DFT results

At the DFT-HSE06 level, a (10-10)-oriented slab of Hf6ZnSn2 (film thickness ~13 Å, plane indexed on the ordered lattice, In replacing the outermost Sn atoms) shows a calculated band gap of 0.00 eV.